| Crystal | System | Theory | Remark | Result |
|---|---|---|---|---|
| the 180° domain wall on (21-30) in wurtzite BN | an IDB* with a kink every 2½ cells, whose step moves those kinks | HSE06 on r2SCAN+rVV10 geometries | not checked against measurements; small changes of the gap are unreliable | calculated band gap (of a single domain, on the supercell's k-mesh) 6.57 eV; calculated band gap (with the walls, on the supercell's k-mesh) 6.61 eV; valence band edge relative to a single domain's -0.01 eV; conduction band edge relative to a single domain's 0.03 eV |
| adsorbate layer of SiCl on Mo<sub>3</sub>Si(110) with Si termination | surface cell area 1.35 nm² | RPBE//rev-vdW-DF2 | not checked against measurements | mean formation energy per adsorbate (0.7 per nm², against SiH4(g), HCl(g) and H2(g)) -1.09 eV; mean formation energy per adsorbate (3.0 per nm², against SiH4(g), HCl(g) and H2(g)) -1.14 eV; mean formation energy per adsorbate (4.4 per nm², against SiH4(g), HCl(g) and H2(g)) -1.05 eV; mean formation energy per adsorbate (5.9 per nm², against SiH4(g), HCl(g) and H2(g)) -0.93 eV; mean formation energy per adsorbate (7.4 per nm², against SiH4(g), HCl(g) and H2(g)) -0.79 eV; mean formation energy per adsorbate (8.9 per nm², against SiH4(g), HCl(g) and H2(g)) -0.60 eV |
| a-InGaZnO<sub>4</sub> | O atom (bonded to 2 In, 1 Ga and 1 Zn; 3.08 Å from the defect) at an O vacancy (charge 0; the missing O was bonded to 1 In, 1 Ga and 1 Zn; nearest metals In at 1.4 Å, Ga at 1.6 Å, Zn at 2.3 Å, Zn at 2.8 Å and Zn at 3.0 Å) | HSE06 on r2SCAN geometries | such values missed their lab check; a learned potential made the glass | quadrupole coupling C_Q of ¹⁷O 3.04 MHz |
| gaseous CuI2 | name: copper diiodide | CCSD(T)//ωB97X-D3(BJ) | includes a large, rough spin-orbit shift | vertical ionization energy 8.67 eV |